Computed values

MnCoLi2 (P4/mmm, #123) by PBEsol+SOC => density of electronic states g(E) within roughly 0.2 eV on either side of the Fermi level 0.668 states/eV per atom, largest local magnetic moment (spin contribution) 3.019 μB, maximum on-site orbital magnetic moment (absolute value) 0.034 μB
Ta2Nb7 (C2/m, #12), at 4 gigapascals by LDA => density of electronic states g(E) within roughly 0.2 eV on either side of the Fermi level 1.429 states/eV per atom
Pd5AgP (P4/mmm) by WC => density of electronic states g(E) within roughly 0.2 eV on either side of the Fermi level 0.458 states/eV per atom
Ca8Co (Fm-3m, #225), under uniaxial strain of +1.5% in the [110] direction by LDA (remark: doubtful) => density of electronic states g(E) within roughly 0.2 eV on either side of the Fermi level 0.814 states/eV per atom
AgBi2 (P-3m1, #164) by PBEsol+D3 => density of electronic states g(E) within roughly 0.2 eV on either side of the Fermi level 0.618 states/eV per atom, average Fermi velocity 8.052 10⁵ m/s
fcc tin by LDA => density of electronic states g(E) within roughly 0.2 eV on either side of the Fermi level 0.505 states/eV per atom, average Fermi velocity 15.71 10⁵ m/s
Co3Al2 (R-3m, #166), uniaxially strained by +1.6% along [0001], zero transverse strain by PBEsol => density of electronic states g(E) within roughly 0.2 eV on either side of the Fermi level 1.113 states/eV per atom, electron spin polarization in an energy window around E_F -68.72 %, largest local magnetic moment (spin contribution) 0.921 μB, elastic strain energy 2.614 meV/atom, uniaxial stress σ (positive in tension) 4.375 GPa
HfTiW2Si4 (Pmmm, #47) by HSE06 => density of electronic states g(E) within roughly 0.2 eV on either side of the Fermi level 0.392 states/eV per atom
NbAg5 (P4/mmm, #123) by HSE06 => density of electronic states g(E) within roughly 0.2 eV on either side of the Fermi level 0.496 states/eV per atom
V2MoTe6 (C2/m, #12) by r2SCAN+D3(BJ) (remark: doubtful) => density of electronic states g(E) within roughly 0.2 eV on either side of the Fermi level 0.348 states/eV per atom
Pd2AuSn (P4/mmm, #123) by PBEsol => density of electronic states g(E) within roughly 0.2 eV on either side of the Fermi level 0.630 states/eV per atom, average Fermi velocity 4.430 10⁵ m/s, Hill shear modulus 37.02 GPa, modulus of elasticity (Hill average) 103.4 GPa, elastic stiffness constant C11 207.4 GPa, elastic stiffness constant C12 133.7 GPa
Ca2MgCo2 (Immm, #71), constrained to the Ca2MgRh2 lattice by BEEF-vdW => density of electronic states g(E) within roughly 0.2 eV on either side of the Fermi level 0.999 states/eV per atom, electron spin polarization in an energy window around E_F -55.21 %, largest local magnetic moment (spin contribution) 1.161 μB
D019 WCo3, +0.8% (10-10) biaxial strain by r2SCAN => density of electronic states g(E) within roughly 0.2 eV on either side of the Fermi level 0.556 states/eV per atom, electron spin polarization in an energy window around E_F 15.51 %, largest local magnetic moment (spin contribution) 0.841 μB
Ti4C3O (Cmmm) by PBEsol => density of electronic states g(E) within roughly 0.2 eV on either side of the Fermi level 0.315 states/eV per atom
La2Au4Zn2AlGa (C222, #21), +5.4% shear, axes [100] and [010] by HSEsol (remark: doubtful: the k-mesh, or the interpolation on it, may be too coarse) => density of electronic states g(E) within roughly 0.2 eV on either side of the Fermi level 0.524 states/eV per atom
PtPdCuGa (P4mm) by LDA => density of electronic states g(E) within roughly 0.2 eV on either side of the Fermi level 0.279 states/eV per atom, average Fermi velocity 8.421 10⁵ m/s
ZnRuPd6 (P4/mmm, #123) by PBEsol => density of electronic states g(E) within roughly 0.2 eV on either side of the Fermi level 1.236 states/eV per atom, electron spin polarization in an energy window around E_F 11.55 %, largest local magnetic moment (spin contribution) 0.925 μB
TiAu4 (I4/m, #87), +2% biaxial strain parallel to (001), zero out-of-plane strain by optPBE-vdW (remark: doubtful: the average over energy may be far from the value at the Fermi level itself, and can even change the other way) => density of electronic states g(E) within roughly 0.2 eV on either side of the Fermi level 0.785 states/eV per atom
Fe4AlSi3 (P4/mmm), -2.4% biaxial strain in the (100) plane by WC => density of electronic states g(E) within roughly 0.2 eV on either side of the Fermi level 0.408 states/eV per atom
ZrTa2Ti3Ge2Si (Amm2) by vdW-DF-cx => density of electronic states g(E) within roughly 0.2 eV on either side of the Fermi level 0.351 states/eV per atom
TaNb2 (Fd-3m, #227) by WC => density of electronic states g(E) within roughly 0.2 eV on either side of the Fermi level 0.783 states/eV per atom
CoCuAl3 (I4mm, #107), constrained to the RuCuAl3 lattice by v2-sregTM => density of electronic states g(E) within roughly 0.2 eV on either side of the Fermi level 0.298 states/eV per atom, electron spin polarization in an energy window around E_F -33.40 %, largest local magnetic moment (spin contribution) 0.944 μB
MoCr2Ge (Ama2, #40) by LDA => density of electronic states g(E) within roughly 0.2 eV on either side of the Fermi level 0.727 states/eV per atom
FeCoSn (P3m1) by SOGGA11 => density of electronic states g(E) within roughly 0.2 eV on either side of the Fermi level 0.506 states/eV per atom, electron spin polarization in an energy window around E_F 10.63 %, largest local magnetic moment (spin contribution) 2.731 μB